Simulation summary

| Crystal | Method | Remark | Result |
|---|---|---|---|
| hexagonal InN(10-10) with a cubic RbF(100) overlayer | r2SCAN+rVV10 | - | work of separation W_sep 0.60 J/m^2; smallest cross-interface atomic separation 2.24 angstrom; interfacial dipole energy -2.49 eV |
| cubic CdSe(110) grown on tetragonal AlInAs2(100) [zincblende (110)] | r2SCAN+rVV10 with dielectric-dependent hybrid r2SCAN band edges | not checked against measurements | valence band offset Ev(CdSe) − Ev(AlInAs2) -0.95 eV; conduction band offset Ec(CdSe) − Ec(AlInAs2) -0.79 eV |
| tetragonal AlGaAs2(112) [zincblende (110)] grown on tetragonal InGaAs2(100) [zincblende (110)], coincidence cell 4 | r2SCAN+rVV10 with HSE06 band edges | not checked against measurements | valence band offset Ev(AlGaAs2) − Ev(InGaAs2) -0.47 eV; conduction band offset Ec(AlGaAs2) − Ec(InGaAs2) 0.72 eV |
| Ir3Nb on a ZrO2 substrate | r2SCAN | a learned potential made the glass | workfunction of the detached gate metal 4.450 eV; unrelaxed work of separation 2.777 J/m^2 |
| tetragonal Bi2O2Se(101) grown on cubic Na2Se(110) | r2SCAN+rVV10 with HSE06 band edges | - | valence band offset Ev(Bi2O2Se) − Ev(Na2Se) -0.23 eV |
| Ca on AlGaSb2(110) | r2SCAN with HSE06 band edges | this method failed a lab check: a barrier's change between two contacts on one III–V crystal; this method failed a lab check: a barrier's change between two nitrides or other such compounds on Si or Ge | n-type SBH 0.02 eV; p-type SBH 0.83 eV |
| tetragonal AgLaOS(001) with a tetragonal Zr3Te(100) overlayer | r2SCAN+rVV10 | this method failed a lab check: work of separation | work of separation W_sep 2.72 J/m^2 |
| Fm-3m YSb(100) on F-43m AlSb(100) | r2SCAN+rVV10 | this method failed a lab check: work of separation | work of separation W_sep 1.18 J/m^2 |
| Ir(001) on C(001) (diamond structure) | r2SCAN+rVV10 | - | interface distance d_int 1.85 angstrom |
| Sb2Te3/ZrNCl vdW heterojunction | HSE06 with r2SCAN's spin-orbit shift | - | calculated Eg(ZrNCl) 2.881 eV; calculated Eg(Sb2Te3) 0.718 eV |
| monoclinic Ta2O5(110) with a hexagonal La(0001) overlayer | r2SCAN+rVV10 | - | smallest cross-interface atomic separation 2.33 angstrom; interfacial dipole energy -0.22 eV |
| film of Ga0.6Ta0.4O1.9 on 4H-SiC | r2SCAN with hybrid band edges | a learned potential made the glass | hole tunneling barrier 2.455 eV |
| interface between Ti2Pd and diamond(001) | r2SCAN | - | areal energy density of the interface 2.75 J/m^2 |
| trigonal MgO2H2(0001) grown on hexagonal MoTe2(0001) | r2SCAN+rVV10 with HSE06 band edges | - | valence band offset Ev(MgO2H2) − Ev(MoTe2) -0.54 eV; conduction band offset Ec(MgO2H2) − Ec(MoTe2) 4.80 eV |
| Cccm SrGa2Te4(010) on P-3m1 HfSe2(0001) | r2SCAN+rVV10 | - | work of separation W_sep 0.33 J/m^2; smallest cross-interface atomic separation 3.19 angstrom; interfacial dipole energy -1.18 eV |
| interface between Rh and BAs(110) | r2SCAN with HSE06 band edges | this method failed a lab check: a barrier's change between two contacts on one III–V crystal; this method failed a lab check: a barrier's change between two nitrides or other such compounds on Si or Ge | n-type SBH 1.39 eV; p-type SBH 0.37 eV |